## BaFeAsO<sub>6</sub> (P312)
HSE06 hybrid DFT results
remark: not the ground state
electron effective mass: 1.24 electron masses

## SrAg<sub>2</sub>SiS<sub>4</sub> (I222)
optB88-vdW results
electron effective mass: 0.25 electron masses

## MgTiO<sub>3</sub> (Cmc2<sub>1</sub>)
DFT (PBEsol) results
remark: doubtful
electron effective mass: 2.04 electron masses

## LaScInN<sub>3</sub> (Imm2)
mBEEF results
electron effective mass: 0.27 electron masses

## ScZn2SbSO5 (P1)
r2SCAN+rVV10 results
electron effective mass: 0.32 electron masses

## K4Rb2Au4BrCl (I-4m2)
r2SCAN+D4 results
electron effective mass: 0.35 electron masses

## AlB<sub>2</sub>P<sub>2</sub>As (I-4m2)
r2SCAN-L results
remark: doubtful
electron effective mass: 0.36 electron masses

## ScInTe3 (Cmc21)
optB88-vdW results
electron effective mass: 0.47 electron masses

## Fr2KYBr6 (Fm-3m)
HSE06 hybrid DFT results
electron effective mass: 0.34 electron masses

## CsRbCaH<sub>4</sub> (I4mm)
PBEsol+D3(BJ) results
electron effective mass: 0.68 electron masses

## B7NP6 (I-4m2)
r2SCAN meta-GGA results
electron effective mass: 0.34 electron masses

## SnPbSi2O8 (Cmm2)
r2SCAN meta-GGA results
electron effective mass: 0.26 electron masses

## ZnHgSn<sub>2</sub>As<sub>4</sub> (I-4)
HISS results
electron effective mass: 0.03 electron masses

## SrCoO<sub>6</sub>Br (P312)
LDA+U results
electron effective mass: 1.04 electron masses

## AlSnO<sub>3</sub> (P-31m)
MS-B86bl results
electron effective mass: 0.31 electron masses

## Na<sub>2</sub>CdGeSe<sub>3</sub>S (Cm)
r2SCAN meta-GGA results
electron effective mass: 0.45 electron masses

## InAl<sub>3</sub>N<sub>2</sub>P<sub>2</sub> (P3m1)
HISS results
electron effective mass: 0.23 electron masses

## Al<sub>3</sub>As<sub>2</sub>Sb (Imm2)
N12 results
electron effective mass: 0.33 electron masses

## Mg<sub>2</sub>CdZnO<sub>4</sub> (P3m1)
PBEsol+D3(BJ) results
electron effective mass: 0.22 electron masses

## BAl<sub>2</sub>P<sub>2</sub>As (I-4m2)
r2SCAN meta-GGA results
electron effective mass: 0.34 electron masses

## NaBiOTe (P4/nmm)
r2SCAN meta-GGA results
electron effective mass: 0.18 electron masses

## SrAg<sub>2</sub>GeS<sub>2</sub>Se<sub>2</sub> (C2)
r2SCAN+rVV10 results
electron effective mass: 0.23 electron masses

## ScAlN<sub>2</sub> (R3m), at 8 GPa
DFT-LDA results
remark: doubtful
electron effective mass: 1.52 electron masses

## ScYN<sub>2</sub> (Pmmn)
r2SCAN meta-GGA results
remark: doubtful
electron effective mass: 0.22 electron masses

## ScTlSe2 (P63/mmc)
r2SCAN meta-GGA results
remark: doubtful
electron effective mass: 0.42 electron masses

## Ca<sub>3</sub>Tl<sub>3</sub>SeS<sub>2</sub>Cl<sub>3</sub> (Cm)
rVV10 results
remark: doubtful
electron effective mass: 1.22 electron masses

## SnTlI3 (R-3, no. 148)
MVS results
remark: doubtful
electron effective mass: 0.61 electron masses

## Zn3S2Te (Imm2)
DFT (PBEsol) results
electron effective mass: 0.13 electron masses

## Pb<sub>3</sub>PO<sub>4</sub>F<sub>3</sub> (P1)
DFT (PBEsol) results
electron effective mass: 0.91 electron masses

## NaLa<sub>2</sub>TaO<sub>6</sub> (R3)
r2SCAN meta-GGA results
remark: doubtful
electron effective mass: 3.05 electron masses

## BAlPSb (R3m)
LAK results
electron effective mass: 0.33 electron masses

## LiMgBO3 (P-1)
DFT (PBEsol) results
electron effective mass: 0.52 electron masses